First-principles data

[HSE06] antiferrodistortive TiSrO₃, Mo_Ti defect, charge 0, spin 1, about C4h symmetry, nucleus: Mo with 6 O at 1.96 to 2.02 Å, part of the defect and with the most spin (remark: not checked against measurements; some of the distortion may be the host's own): ⁹⁵Mo nuclear quadrupole coupling constant = 3.45 MHz, EFG asymmetry parameter η = 0.00
[HSE06] bixbyite In₂O₃, Fᵢ–Mo_In center, charge +1, spin 1/2, on the In site with 6 O at a mean 2.19 Å, about C1 symmetry, nucleus: Mo with 6 O at 1.85 to 2.18 Å and 1 F at 2.07 Å, part of the defect and with the most spin (remark: not checked against measurements): ⁹⁵Mo nuclear quadrupole coupling constant = -4.88 MHz, EFG asymmetry parameter η = 0.48